Calculated properties

Task: estimate the r²SCAN result for Ba2Rh2Sn2N in C2/m.
Answer: average Bader volume per Ba atom 28.1 Å^3, average Bader volume per Rh atom 24.5 Å^3, average Bader volume per Sn atom 30.3 Å^3 and average Bader volume per N atom 13.7 Å^3

Task: estimate the r²SCAN result for Ba2AgAl4Si3 in P-4m2, no. 115.
Answer: average Bader volume per Ba atom 25.5 Å^3, average Bader volume per Ag atom 26.6 Å^3, average Bader volume per Al atom 12.0 Å^3 and average Bader volume per Si atom 31.6 Å^3

Task: estimate the r²SCAN result for CaY2Cu4Ga2 in C2/m.
Answer: average Bader volume per Ca atom 14.8 Å^3, average Bader volume per Y atom 17.2 Å^3, average Bader volume per Cu atom 19.3 Å^3 and average Bader volume per Ga atom 22.6 Å^3

Q: What does r²SCAN give for Remeika phase Sm3Ir4Sn13?
A: The average Bader volume per Sm atom is 19.6 Å^3, the average Bader volume per Ir atom is 23.7 Å^3 and the average Bader volume per Sn atom is 23.6 Å^3.

Q: What does r²SCAN give for Zr3Au4Sn4 in I-42m, no. 121?
A: The average Bader volume per Zr atom is 15.5 Å^3, the average Bader volume per Au atom is 28.9 Å^3 and the average Bader volume per Sn atom is 26.4 Å^3.

Q: What does r²SCAN give for Sr7La in Fm-3m, no. 225?
A: The average Bader volume per Sr atom is 47.1 Å^3 and the average Bader volume per La atom is 107.5 Å^3.

Q: What does r2SCAN+rVV10 give for C10H10B2N4 in P2_1/m, no. 11?
A: The average Bader volume per C atom is 12.8 Å^3, the average Bader volume per H atom is 8.0 Å^3, the average Bader volume per B atom is 2.5 Å^3 and the average Bader volume per N atom is 11.0 Å^3.

Q: What does r2SCAN+rVV10 give for PdSnTe3 in P2_1/m, no. 11?
A: The average Bader volume per Pd atom is 18.1 Å^3, the average Bader volume per Sn atom is 25.5 Å^3 and the average Bader volume per Te atom is 34.0 Å^3.